Calculated properties

Calculations on orthorhombic Ca3SiSe in Imma (biaxially strained by -3% in the (001) plane, cell otherwise fixed) with MACE-MPA-0+D3(BJ) (machine-learned potential) (remark: without LO-TO splitting) yield a highest zone-center phonon frequency of 281 cm-1.
With DFT-PBE, we obtain for tetragonal BaCdBiF in P4/nmm (uniaxially strained by -2% along [001]) (remark: without LO-TO splitting) a highest zone-center phonon frequency of 197 cm-1.
With DFT-PBE, we obtain for rhombohedral Pb2SnTiO6 in R3m (remark: without LO-TO splitting) a highest zone-center phonon frequency of 739 cm-1.
With CHGNet 0.3.0 (machine-learned potential), we obtain for tetragonal La2MnAlO6 in P4/mmm (remark: without LO-TO splitting) a highest zone-center phonon frequency of 636 cm-1.
Calculations on cubic TiPd3 in Pm-3m (constrained to the TiRh3 lattice) with DFT-PBE (remark: without LO-TO splitting) yield a highest zone-center phonon frequency of 235 cm-1.
Calculations on cubic Fe3Sb in Pm-3m with DFT-PBEsol (remark: without LO-TO splitting) yield a highest zone-center phonon frequency of 253 cm-1.
With PET-MAD-S 1.6 (machine-learned potential), we obtain for rhombohedral Ag4AsH in R-3m (remark: without LO-TO splitting) a highest zone-center phonon frequency of 1574 cm-1.
With PET-OMAD-S (machine-learned potential), we obtain for trigonal CsLi3S2 in P-3m1 (remark: without LO-TO splitting) a highest zone-center phonon frequency of 662 cm-1.